First-principles data

hexagonal La2O3(0001) hydroxylated to 10.0 OH/nm², reaction O-H* + O-Hf(C5H5)(NMe2)2* → (O)2Hf(C5H5)(NMe2)* + HNMe2 (later ligand exchange; following O-H* + HfCp(NMe2)3 → O-Hf(C5H5)(NMe2)2* + HNMe2; the grafted Hf is bonded to one O and one OH of the surface), periodic surface cell, 1.20 nm² by r²SCAN+rVV10 (remark: not checked against measurements) => reaction energy (to the separated products) 0.50 eV, reaction energy (to the separated products, at the best site found) 0.43 eV, reaction energy (to the adsorbed products, before desorption) -0.16 eV, desorption energy of the gaseous product 0.66 eV